diamond (C), magnesium–oxygen complex (Mg_C–O_C), charge +2, spin 1, about C3v symmetry, nucleus: C with 4 C at 1.48 to 1.55 Å, 1.48 Å from the atom with the most spin, mean of 3 alike by PBEsol on HSE06 geometries -> isotropic ¹³C hyperfine coupling constant -5.09 MHz, dipolar ¹³C hyperfine coupling constant T (A∥ = a_iso + 2T) 1.15 MHz, site spin magnetisation (Voronoi-cell integration) 0.011 electrons
zinc-blende SiC, boron–boron complex (B_Si–B_Si), 3C polytype, charge -1, spin 1/2, about Cs symmetry, nucleus: C with 1 B at 1.67 Å and 2 Si at 1.87 Å, with the most spin by HSE06 -> isotropic ¹³C hyperfine coupling constant 70.7 MHz, dipolar ¹³C hyperfine coupling constant T (A∥ = a_iso + 2T) 53.5 MHz, site spin magnetisation (Voronoi-cell integration) 0.600 electrons, integrated s spin density inside the atomic PAW sphere 0.020 electrons, net p-electron spin within the atom's projector augmented-wave sphere 0.301 electrons